DFT results

Q: What does PBE+U give for hexagonal EuCuCd₄ in P6̄2m?
A: The net magnetic moment μ is 1.24 μB per atom.

Task: estimate the PBEsol result for hcp Mg in P63/mmc (-0.8% biaxial strain in the (11-20) plane).
Answer: lattice strain perpendicular to the (112̄0) planes 0.410 %

Q: What does SCAN give for Ru5Pt in Pmmn (+0.75% biaxial strain in the (001) plane)?
A: The DOS near EF (about ±0.4 eV) is 0.911 states/eV per atom.

Task: estimate the r2SCAN result for monoclinic Sn₂Si₃C₄Ge in Cm ((001) in-plane biaxial strain of +1%).
Answer: ΔE vs. the undeformed cell 2.989 meV atom⁻¹ and average in-plane normal stress (+ tensile, − compressive) 3.195 GPa

Task: estimate the PET-OMat-S (machine-learned potential) result for Si5Ge7 in C2.
Answer: elastic-constant Debye temperature TD 395.8 K

Task: estimate the PBE result for KFeSSe in Cc (remark: not the ground state).
Answer: distance from selenium to the closest atom in its first coordination shell 2.327 Å and longest Se–X distance (X = first-shell neighbor) 2.340 Å

Q: What does SCAN give for trigonal TaW₂CN₂ in P3m1 (2 GPa)?
A: The calculated E_gap is 0.00 eV.

Task: estimate the PBEsol result for rhombohedral Mg₂Zn₃S₃Se₂ in R3m.
Answer: calculated E_gap 1.83 eV

Q: What does PET-MAD-S 1.6 (machine-learned potential) give for a sheet of PtPdSe2S2 (+0.8% biaxial strain in its plane)?
A: The ΔE vs. the undeformed cell is 1.505 meV atom⁻¹ and the mean in-plane stress (σxx + σyy)/2 (negative in compression) is 1.126 N/m.

Task: estimate the PBEsol result for rhombohedral KScO₂ in R3̄m (+3% uniaxial deformation along [11̄00], cell otherwise fixed).
Answer: ΔE vs. the undeformed cell 7.837 meV atom⁻¹ and uniaxial stress σ (positive in tension) 6.343 GPa

Q: What does PBE give for monoclinic HoFe₈Pb₃ in C2/c?
A: The volume is 16.7 Å³/atom.

Q: What does r2SCAN give for cubic lead hafnium oxide (initial space group: Pm-3m) (remark: doubtful: it includes the strain energy of another functional's geometry)?
A: The formation energy per atom is -2.71 eV per atom.